DFT results

Compound; Space group; System; Functional; Remark; Surface energy per unit area [J m⁻²]
CaHgI2(11-20) surface; R-3m, No. 166; 19.7 Å thick layer; PET-OMat-S (machine-learned potential); -; 0.15
Ag4SiSe4; Cm; (010) surface, 13.2 Å film; r²SCAN; -; 0.26
LaYPdCu(110) surface; F-43m, No. 216; 5.0 Å thick layer; PET-OMat-S (machine-learned potential); -; 0.63
RhNi(100) surface; I41/amd, No. 141; 7.2 Å thick layer; DFT-LDA; doubtful: it includes the strain energy of another functional's geometry; 2.94